adsorbed cyclic CH₂CH₂CH₂CHCH on the Ti₅Si₃(0001) surface exposing both Si and Ti by detailed balance with unit sticking on RPBE//rev-vdW-DF2 (remark: the same calculation in rev-vdW-DF2 missed its lab check on binding energies; its magnetic state may differ from rev-vdW-DF2's; the program warned about an electronic state) -> log10 of the desorption rate constant in s⁻¹ at 200 °C 10.7, log10 of the desorption rate constant in s⁻¹ at 300 °C 12.0, log10 of the desorption rate constant in s⁻¹ at 400 °C 12.8
(101) surface of α-cristobalite SiO₂ with 4.9 Q³ silanols/nm², gain peak (mostly the scissor of CH2 bonded to C and Si) in the infrared difference spectrum (after less before, reacting groups only, field normal to the surface, 20 cm-1 line width) of the step O-H* + Si(nPr)(OMe)3 → O-Si(nPr)(OMe)2* + MeOH, lateral cell size 1.6 nm² by r2SCAN+rVV10 (remark: such values missed their lab check in r2SCAN+rVV10; the product may have lower forms) -> harmonic normal-mode frequency 1432 cm^-1
a free-standing (-111) film of 5 cation layers cut from monoclinic (P21/c) Hf0.5Zr0.5O2, Hf and Zr in alternate planes, with 2 H2O taken up on each face per 44 Å² cell by r2SCAN+rVV10 (remark: not checked against measurements; sensitive to the arrangement of H; the k-mesh can miss a band edge) -> EA (bulk band edge, higher-vacuum-level surface) 2.33 eV, bulk-based EA of the surface with the lower E_vac 2.28 eV
amorphous TiO2 with 4.1 OH per nm², reaction O-H* + Hf(NMe2)4 → O-Hf(NMe2)3* + HNMe2 (Hf(NMe2)4 = tetrakis(dimethylamido)hafnium), 1.46 nm² cell by r2SCAN+rVV10 (remark: this method missed its lab check on barriers; one patch of a glass that a learned potential made) -> energy barrier with respect to the adsorbed state 0.32 eV, transition-state energy referenced to the reactants at infinite separation -2.19 eV